Q: What does r2SCAN+rVV10 give for cubic K<sub>2</sub>LiAlF<sub>6</sub> (space group Fm-3m)?
A: The E<sub>f</sub> is -3.6 eV atom⁻¹.

Task: estimate the r2SCAN+rVV10 result for Pb2IClF2 (space group P4/nmm).
Answer: E<sub>f</sub> -1.9 eV atom⁻¹

Q: What does r2SCAN+rVV10 give for the erbium niobium nitride ErNbN<sub>2</sub> (space group P6<sub>3</sub>/mmc)?
A: The E<sub>f</sub> is -1.8 eV atom⁻¹.

Q: What does HSE give for the calcium gallium phosphide Ca<sub>3</sub>Ga<sub>2</sub>P<sub>4</sub> (space group C2/c)?
A: The E<sub>f</sub> is -1.0 eV atom⁻¹.

Q: What does HSE give for defect chalcopyrite zinc gallium selenide (space group I-4)?
A: The E<sub>f</sub> is -0.8 eV atom⁻¹.

Q: What does r²SCAN give for Na<sub>2</sub>CdPb intermetallic (space group F-43m)?
A: The E<sub>f</sub> is -0.2 eV atom⁻¹.

Task: estimate the HSE result for Y<sub>4</sub>C<sub>2</sub>F (space group R3m).
Answer: E<sub>f</sub> -1.0 eV atom⁻¹

Q: What does GGA-PBEsol give for the scandium bismuth telluride Sc<sub>5</sub>Bi<sub>4</sub>Te (space group I4/m)?
A: The E<sub>f</sub> is -0.8 eV atom⁻¹.

Task: estimate the r²SCAN result for ScRuZn<sub>2</sub> intermetallic (space group Fm-3m).
Answer: E<sub>f</sub> -0.3 eV atom⁻¹

Q: What does r²SCAN give for the potassium aluminum titanium oxide KAlTiO<sub>4</sub> (space group P31c)?
A: The E<sub>f</sub> is -3.0 eV atom⁻¹.

Q: What does r²SCAN give for Ta<sub>6</sub>Mo intermetallic (space group C2/m)?
A: The E<sub>f</sub> is -0.1 eV atom⁻¹.

Q: What does r²SCAN give for AuTl8 (space group I4/mmm)?
A: The E<sub>f</sub> is 0.0 eV atom⁻¹.

Task: estimate the vdW-DF-cx result for the strontium bismuth selenide Sr<sub>2</sub>Bi<sub>2</sub>Se<sub>5</sub> (space group P-3m1).
Answer: E<sub>f</sub> -1.1 eV atom⁻¹

Q: What does HSE give for BaSr<sub>2</sub>(PO<sub>4</sub>)<sub>2</sub> (space group R-3m)?
A: The E<sub>f</sub> is -3.0 eV atom⁻¹.

Q: What does GGA-PBEsol give for the lithium palladium germanide Li<sub>2</sub>PdGe (space group F-43m)?
A: The E<sub>f</sub> is -0.6 eV atom⁻¹.

Q: What does r²SCAN give for the zirconium rhodium silicide ZrRhSi (space group Pnma)?
A: The E<sub>f</sub> is -1.2 eV atom⁻¹.